Simulation summary

formula & case & theory & remark & result \\
\hline
hexagonal WS2 (2H, P63/mmc) with 6.25% Cl occupancy of the S site (2.3×10²¹ Cl atoms/cm³) & layered bulk, neutral dopants in a periodic supercell, undoped r2SCAN+rVV10 lattice parameters, without SOC & r²SCAN on r²SCAN+rVV10 geometries & not checked against measurements; the sampled k-points may miss some valleys & Fermi level relative to the conduction band minimum of the undoped host at the same electron concentration with a jellium background 0.271 eV \\
bulk GaN (P63mc) in which silicon occupies 2.78% of the gallium positions (impurity density 1.2×10²¹ cm⁻³) & without spin-orbit coupling, periodic arrangement of neutral dopant atoms, undoped bulk r2SCAN cell dimensions & TASK on r²SCAN geometries & not checked against measurements & Fermi level relative to the conduction band minimum of the undoped host at the same electron concentration with a jellium background 1.334 eV \\
heavily hafnium-doped β-Ga2O3 (C2/m) with dopants occupying 8.33% of the gallium sites (3.2×10²¹ atoms/cm³) & ordered neutral dopants, site CN = 6 (O neighbors), undoped-host lattice (r2SCAN), w/o SOC & DFT (r2SCAN) & not checked against measurements & Fermi level position above the conduction band edge of the undoped host in the rigid-band approximation (RBA) at the same electron count 1.895 eV; density of states at E_F with the host bands unperturbed and E_F shifted to give the same electron concentration 3.6e+21 per eV per cm³ \\
InGaZnO4:Lu (R3m) at a doping concentration of 7.7×10²⁰ cm⁻³ (6.25% of Zn replaced) & non-SOC calculation, crystal with distinct Ga and Zn layers, ordered array of charge-neutral dopants, undoped lattice constants from r2SCAN & TASK on r²SCAN geometries & not checked against measurements & Fermi level relative to the conduction band minimum of the undoped host at the same electron concentration with a jellium background 0.925 eV \\
β-Ga2O3 (C2/m) with Ge on 2.5% of the Ga sites (9.5×10²⁰ cm⁻³) & periodic array of neutral dopants, site beside 4 O, at the undoped r2SCAN lattice, site symmetry m, no spin-orbit coupling & LAK on r²SCAN geometries & not checked against measurements; another form is close in energy, and other methods may prefer it & Fermi level position above the conduction band edge of the undoped host in the rigid-band approximation (RBA) at the same electron count 1.024 eV; density of states at E_F with the host bands unperturbed and E_F shifted to give the same electron concentration 1.7e+21 per eV per cm³ \\
hexagonal SiC (4H, P6₃mc) containing 3.8×10²⁰ N atoms/cm³ in place of 0.781% of the C atoms & uncharged dopants in a regular array, each on a hexagonal site next to 4 silicon atoms, r2SCAN lattice as before doping, 3m symmetry at the dopant, SOC ignored & DFT (r2SCAN) & not checked against measurements; another form is close in energy, and other methods may prefer it & Fermi level position above the conduction band edge of the undoped host in the rigid-band approximation (RBA) at the same electron count 0.212 eV; density of states at E_F with the host bands unperturbed and E_F shifted to give the same electron concentration 4e+21 per eV per cm³ \\
heavily tantalum-doped β-Ga2O3 (C2/m) with dopants occupying 4.17% of the gallium sites (1.6×10²¹ atoms/cm³) & ordered neutral dopants, site CN = 6 (O neighbors), undoped-host lattice (r2SCAN), w/o SOC & LAK on r²SCAN geometries & not checked against measurements & E_F − E_C 1.361 eV \\
Ge (Fd-3m) doped with 0.463 at.% substitutional Bi (2.0×10²⁰ cm⁻³) & regularly spaced neutral dopants, constrained to the pristine r2SCAN cell, no SO coupling, CBM assigned to the L point & LAK on r²SCAN geometries & not checked against measurements; the sampled k-points may miss some valleys & Fermi level relative to the conduction band minimum of the undoped host at the same electron concentration with a jellium background 0.194 eV \\
2H-WS2 (P63/mmc) with Cl on 2.08% of the S sites (7.7×10²⁰ cm⁻³) & bulk layered crystal, periodic array of neutral dopants, at the undoped r2SCAN+rVV10 lattice, no spin-orbit coupling & r²SCAN on r²SCAN+rVV10 geometries & not checked against measurements & Fermi level position above the conduction band edge of the undoped host in the rigid-band approximation (RBA) at the same electron count 0.159 eV; density of states at E_F with the host bands unperturbed and E_F shifted to give the same electron concentration 8e+21 per eV per cm³ \\
InP (F-43m) with Te on 3.7% of the P sites (7.3×10²⁰ cm⁻³) & periodic array of neutral dopants, at the undoped r2SCAN+rVV10 lattice, no spin-orbit coupling & TASK on r²SCAN geometries & not checked against measurements; the sampled k-points may miss some valleys & Fermi level relative to the conduction band minimum of the undoped host at the same electron concentration with a jellium background 0.760 eV \\
β-Ga2O3 (C2/m) with F on 1.11% of the O sites (6.3×10²⁰ cm⁻³) & periodic array of neutral dopants, site beside 3 Ga (1 of them tetrahedral), at the undoped r2SCAN lattice, site symmetry m, no spin-orbit coupling & TASK on r²SCAN geometries & not checked against measurements; another form is close in energy, and other methods may prefer it & E_F − E_C 0.772 eV \\
3C-SiC (F-43m) with P on 6.25% of the Si sites (3.0×10²¹ cm⁻³) & periodic array of neutral dopants, at the undoped r2SCAN lattice, no spin-orbit coupling & LAK on r²SCAN geometries & not checked against measurements & Fermi level position above the conduction band edge of the undoped host in the rigid-band approximation (RBA) at the same electron count 0.940 eV; density of states at E_F with the host bands unperturbed and E_F shifted to give the same electron concentration 5.6e+21 per eV per cm³ \\
InGaZnO4:Al (R3m) at a doping concentration of 7.7×10²⁰ cm⁻³ (6.25% of Zn replaced) & non-SOC calculation, crystal with distinct Ga and Zn layers, ordered array of charge-neutral dopants, undoped lattice constants from r2SCAN & DFT (r2SCAN) & not checked against measurements & Fermi level relative to the conduction band minimum of the undoped host at the same electron concentration with a jellium background 1.003 eV \\
SiGe (F-43m) with P on 0.926% of the Si sites (2.2×10²⁰ cm⁻³) & ordered alloy, periodic array of neutral dopants, at the undoped r2SCAN lattice, no spin-orbit coupling & TASK on r²SCAN geometries & not checked against measurements & Fermi level position above the conduction band edge of the undoped host in the rigid-band approximation (RBA) at the same electron count 0.104 eV; density of states at E_F with the host bands unperturbed and E_F shifted to give the same electron concentration 3.1e+21 per eV per cm³ \\
InGaZnO4 (R3m) with Al on 11.1% of the Zn sites (1.4×10²¹ cm⁻³) & crystal with Ga and Zn in separate layers, periodic array of neutral dopants, at the undoped r2SCAN lattice, no spin-orbit coupling & TASK on r²SCAN geometries & not checked against measurements & Fermi level relative to the conduction band minimum of the undoped host at the same electron concentration with a jellium background 1.262 eV \\
bulk GaN (P63mc) in which germanium occupies 6.25% of the gallium positions (impurity density 2.7×10²¹ cm⁻³) & without spin-orbit coupling, periodic arrangement of neutral dopant atoms, undoped bulk r2SCAN cell dimensions & TASK on r²SCAN geometries & not checked against measurements & Fermi level relative to the conduction band minimum of the undoped host at the same electron concentration with a jellium background 1.920 eV \\
3C-SiC (F-43m) with As on 0.926% of the Si sites (4.5×10²⁰ cm⁻³) & periodic array of neutral dopants, at the undoped r2SCAN lattice, no spin-orbit coupling & DFT (r2SCAN) & not checked against measurements & Fermi level position above the conduction band edge of the undoped host in the rigid-band approximation (RBA) at the same electron count 0.305 eV; density of states at E_F with the host bands unperturbed and E_F shifted to give the same electron concentration 2.3e+21 per eV per cm³ \\
Sb-doped Si3Ge (P-4m2, 6.25% of Ge sites substituted, 7.5×10²⁰ cm⁻³) & ordered alloy, periodically repeated neutral dopants, lattice constants fixed at the undoped r2SCAN values, no SOC & LAK on r²SCAN geometries & not checked against measurements; the sampled k-points may miss some valleys & E_F − E_C 0.421 eV \\
heavily chlorine-doped β-Ga2O3 (C2/m) with dopants occupying 2.78% of the oxygen sites (1.6×10²¹ atoms/cm³) & uncharged dopants in a regular array, each next to 3 gallium atoms (1 in tetrahedral positions), r2SCAN lattice as before doping, mirror-only site symmetry, SOC ignored & LAK on r²SCAN geometries & not checked against measurements & Fermi level position above the conduction band edge of the undoped host in the rigid-band approximation (RBA) at the same electron count 1.339 eV; density of states at E_F with the host bands unperturbed and E_F shifted to give the same electron concentration 2.3e+21 per eV per cm³ \\
InGaZnO4:Ta (R3m) at a doping concentration of 7.7×10²⁰ cm⁻³ (6.25% of Ga replaced) & non-SOC calculation, crystal with distinct Ga and Zn layers, ordered array of charge-neutral dopants, undoped lattice constants from r2SCAN & DFT (r2SCAN) & not checked against measurements & E_F − E_C 1.382 eV \\
Sb-doped 3C-SiC (F-43m, 7.6×10²⁰ cm⁻³, 1.56% of C sites substituted) & without spin-orbit coupling, periodic arrangement of neutral dopant atoms, undoped bulk r2SCAN cell dimensions & HSE06 on r²SCAN geometries & not checked against measurements; the Fermi level is uncertain & E_F − E_C 0.378 eV \\
hexagonal SiC (4H, P6₃mc) containing 7.6×10²⁰ P atoms/cm³ in place of 1.56% of the Si atoms & neutral dopant in a periodic supercell, quasi-cubic site with 4 C neighbors, undoped r2SCAN lattice parameters, 3m site symmetry, without SOC & HSE06 on r²SCAN geometries & not checked against measurements; another form is close in energy, and other methods may prefer it & Fermi level relative to the conduction band minimum of the undoped host at the same electron concentration with a jellium background 0.291 eV \\
SiGe (space group F-43m) doped with 7.3×10²⁰ cm⁻³ Bi occupying 3.12% of the Ge sublattice & ordered alloy, periodically repeated neutral dopants, lattice constants fixed at the undoped r2SCAN values, no SOC & LAK on r²SCAN geometries & not checked against measurements & Fermi level position above the conduction band edge of the undoped host in the rigid-band approximation (RBA) at the same electron count 0.226 eV; density of states at E_F with the host bands unperturbed and E_F shifted to give the same electron concentration 5.1e+21 per eV per cm³ \\
SiGe (space group F-43m) doped with 7.3×10²⁰ cm⁻³ P occupying 3.12% of the Ge sublattice & ordered alloy, periodically repeated neutral dopants, lattice constants fixed at the undoped r2SCAN values, no SOC & HSE06 on r²SCAN geometries & not checked against measurements & E_F − E_C 0.231 eV \\